Simulation summary

## Y2GeSiO7 (Cm, monoclinic)
revPBE results
remark: doubtful: it includes the strain energy of another functional's geometry
formation energy: -2.8 eV/atom

## Ti3AlN (Pm-3m)
DFT (PBEsol) results
formation energy: -1.1 eV/atom

## SbBN2 (Cmm2, orthorhombic)
rev-vdW-DF2 results
formation energy: 0.2 eV/atom

## HfZrN2F2 (P-4m2, tetragonal)
DFT (PBEsol) results
formation energy: -2.4 eV/atom

## W2Ta (I4/mmm, tetragonal)
rSCAN results
formation energy: -0.1 eV/atom

## LuAl3O6 (R3, rhombohedral)
MACE-MPA-0 (machine-learned potential) results
formation energy: -3.3 eV/atom

## Pd2Au3In2Sn3 (P2/m)
PET-OMat-S (machine-learned potential) results
remark: doubtful: it relaxed to a cell whose proportions differ from the given one's by over 8%
formation energy: -0.2 eV/atom

## sodium hydroxide (Pbcm, orthorhombic)
DFT (PBEsol) results
formation energy: -1.4 eV/atom
observed: NaOH (Cmcm): formation enthalpy -425.61 kJ/mol (298.15 K)